First-principles data

| Formula | Space group | System | Theory | Result |
|---|---|---|---|---|
| orthorhombic MgCaZn3Te5 | Imm2 | - | rVV10 | E_form -0.68 eV per atom |
| hexagonal TiVS2Te2 | P-6m2 | on the lattice of TiMoS2Te2 | rVV10 | lowest optical phonon frequency at Γ (imaginary shown as negative) 25.80 cm^-1 |